Calculated properties

compound & space group & method & remark & orientationally averaged effective hole mass (harmonic average) [m_0] \\
\hline
ordered Mg$_{0.25}$Zn$_{0.75}$O & Cm & DFT-PBE & - & 0.656 \\
MgPbSb4O12 & P-31m, #162 & DFT-PBEsol & doubtful & 2.342 \\
InGa7Se8 & P3m1 & optB88-vdW & - & 0.159 \\
Hf5S3Se7 & P3m1 & r2SCAN+rVV10 & - & 0.293 \\